Calculated properties

## CoPtSi (space group P4/nmm)
r²SCAN results
electronic DOS in a window of about ±0.2 eV centered on the Fermi energy: 0.694 states/eV per atom

## Mn3 Pb1 (space group P63/mmc), at 2 GPa
MS2 results
electronic DOS in a window of about ±0.2 eV centered on the Fermi energy: 0.872 states/eV per atom
spin polarization around the Fermi energy: -57.92 %
largest local magnetic moment (spin contribution): 3.727 Bohr magnetons

## ScSnN (space group P-6m2)
PBEsol results
electronic DOS in a window of about ±0.2 eV centered on the Fermi energy: 0.251 states/eV per atom

## Al4 Rh2 Ru1 (space group R3m), +2% (0001) biaxial strain
HSE06 results
remark: doubtful: the average over energy may be far from the value at the Fermi level itself, and can even change the other way
electronic DOS in a window of about ±0.2 eV centered on the Fermi energy: 0.569 states/eV per atom

## Al2 Pd3 Sn3 (space group R-3m)
rev-vdW-DF2 results
electronic DOS in a window of about ±0.2 eV centered on the Fermi energy: 0.362 states/eV per atom

## C2 Hf3 O2 Sc1 (space group P3m1)
mBEEF results
electronic DOS in a window of about ±0.2 eV centered on the Fermi energy: 0.284 states/eV per atom

## Se2 Te4 Zr3 (space group P-3m1), -0.75% (0001) biaxial strain
LDA results
electronic DOS in a window of about ±0.2 eV centered on the Fermi energy: 0.301 states/eV per atom
elastic strain energy: 0.901 meV/atom
mean in-plane stress (negative in compression): -0.793 GPa

## NbV4Rh (space group F-43m), +3% uniaxial strain along [001]
HSE06 results
electronic DOS in a window of about ±0.2 eV centered on the Fermi energy: 0.818 states/eV per atom
elastic strain energy: 6.342 meV/atom
σ_uniaxial (tensile > 0): 4.649 GPa